First-principles data

molybdenum tungsten sulfide (Mo3WS8) in No. 25, ε_biax = +1.6% in the (010) plane / PBE+D3(BJ) (remark: doubtful) / electron band mass 0.64 m_0
hafnium zirconium sulfide (HfZrS4), ultrathin sheet / PBEsol / hole effective mass (harmonic mean over directions) 0.240 m_0
tantalum niobium vanadium oxide (TaNbV2O10) in No. 6, +1% [010] uniaxial strain / MACE-MPA-0 (machine-learned potential) / atomic volume 13.6 Å³/atom
AuLi2AsS4 in No. 111 / WC / ΔE_f -0.48 eV per atom
neodymium lanthanum selenide (NdLaSe6), ultrathin sheet / HSE06 / largest local spin magnetic moment μ_spin 3.005 μ_B
AgPb4O4Cl in No. 85, ε_biax = -0.75% in the (001) plane / LDA / calculated direct band gap 2.396 eV
gallium aluminum antimonide (Ga5AlSb6) in No. 156, ε_biax = -1.5% in the (11-20) plane / PBEsol / strain energy per atom 4.573 meV/atom / average in-plane stress (tensile positive) -1.682 GPa
orthorhombic CaBr2, +1% [010] uniaxial strain / PBE / hole effective mass (harmonic mean over directions) 0.850 m_0 / strain energy per atom 0.152 meV/atom / uniaxial stress (tension positive) 0.144 GPa